Computed values

Task: estimate the SevenNet-0+D3(BJ) (machine-learned potential) result for Be3PbS3Se [P3m1].
Answer: elastic stiffness constant C11 109.0 GPa, elastic stiffness constant C12 43.93 GPa, elastic stiffness constant C13 37.72 GPa, elastic stiffness constant C33 140.9 GPa and elastic stiffness constant C44 -32.91 GPa

Q: What does DFT-HSE06 give for zinc-blende MnN?
A: The calculated energy gap is 0.40 eV.

Q: What does AM05 give for Zr2RuZn [P4/mmm]?
A: The formation energy from the elements is -0.43 eV atom⁻¹.

Q: What does PET-OMat-S (machine-learned potential) give for La2CdCu [P4/mmm]?
A: The Voigt–Reuss–Hill shear modulus is 18.76 GPa, the Young's modulus E in the Hill approximation is 49.51 GPa, the elastic stiffness constant C11 is 66.34 GPa, the elastic stiffness constant C12 is 36.82 GPa, the elastic stiffness constant C13 is 35.63 GPa and the elastic stiffness constant C33 is 62.74 GPa.

Q: What does evGW0@PBEsol give for NaLi2BrI2 [I4/mmm]?
A: The calculated energy gap is 5.88 eV.

Task: estimate the HSE06+BSE result for GaClBrI [P2_1/m].
Answer: lowest direct exciton binding energy 1.835 eV and lowest bright exciton energy 2.937 eV

Q: What does DFT-HSE06 give for Mg2PbZnSe4 [I-42m]?
A: The calculated energy gap is 2.04 eV.

Task: estimate the DFT-HSE06 result for Rb2LaBiS4 [P2/m] (under 4 GPa pressure).
Answer: calculated Eg (direct) 2.982 eV

Task: estimate the vdW-DF3-opt2 result for CsIn4Br5 [I4/m] (on the lattice of CsIn4I5).
Answer: calculated energy gap 2.28 eV

Q: What does DFT-r2SCAN give for LiInSnTe3Se [P1]?
A: The minimum optical phonon frequency ω_min at the Γ point (imaginary modes negative) is 45.17 cm⁻¹.

Q: What does DD-r2SCANH give for Rb4ClBr3 [Pm-3m]?
A: The calculated energy gap is 7.72 eV.

Task: estimate the DFT-PBEsol result for K2CaZn2Te4 [C2/m] (remark: without LO-TO splitting).
Answer: highest-frequency Γ mode without LO–TO splitting 216 cm⁻¹

Task: estimate the DFT-PBEsol result for KRhO2 [P6_3/mmc].
Answer: εs 9.9

Q: What does DFT-HSE06 give for BaRh2Cd [R-3m]?
A: The near-Fermi-level density of states (DOS, window half-width ≈ 0.2 eV) is 0.314 states/eV per atom.

Task: estimate the DFT (LDA) result for HfCl2Br2 [P2/c] (remark: doubtful: it includes the strain energy of another functional's geometry).
Answer: formation energy from the elements -1.88 eV atom⁻¹

Task: estimate the DFT-PBEsol result for SrGa2 [P6_3/mmc] (remark: doubtful).
Answer: ħω_p,c 1.779 eV and ρλ along the c-axis 76.22 10⁻¹⁶ Ω m²

Task: estimate the Stillinger-Weber (force field) result for ZnCd4SSe4 [Imm2] (+3% shear strain between [100] and [010]).
Answer: minimum optical phonon frequency ω_min at the Γ point (imaginary modes negative) 56.19 cm⁻¹

Task: estimate the DFT-HSE06 result for HfCo3Al2 [P4/mmm].
Answer: calculated energy gap 0.00 eV

Q: What does DFT-PBEsol give for MgZr3Pt2AgAl2 [Amm2]?
A: The minimum optical phonon frequency ω_min at the Γ point (imaginary modes negative) is 90.81 cm⁻¹.

Q: What does MS-PBEl give for ScNaF4 [P4/mmm] (remark: doubtful)?
A: The harmonic average of the effective mass of holes over crystal directions is 2.344 m₀.

Task: estimate the DFT-PBEsol result for Be2Al2Si2P5N [P1] (ε = -3.6% along [100], all other strain components zero) (remark: doubtful).
Answer: relative permittivity εr (electronic contribution, averaged over directions) 10.20 and polarization-averaged long-wavelength refractive index 3.194

Q: What does DFT-PBEsol give for SnPbCd2SeTe3 [Pm] (remark: doubtful)?
A: The relative permittivity εr (electronic contribution, averaged over directions) is 12.29 and the polarization-averaged long-wavelength refractive index is 3.506.

Task: estimate the vdW-DF3-opt1 result for Cd2Be2STe3 [P3m1].
Answer: atomic volume 25.7 A^3/atom

Task: estimate the DFT-PBEsol result for Hf2InAlC [P4/mmm].
Answer: bulk modulus 144 GPa